DFT results

Within r2SCAN meta-GGA, monoclinic CaTeF6 (C2/m) is found to have a volume of 20.0 Å³/atom.

Within MACE-MPA-0 (machine-learned potential), orthorhombic Ca3Pd6SnPb2 (Immm) is found to have a volume of 20.3 Å³/atom.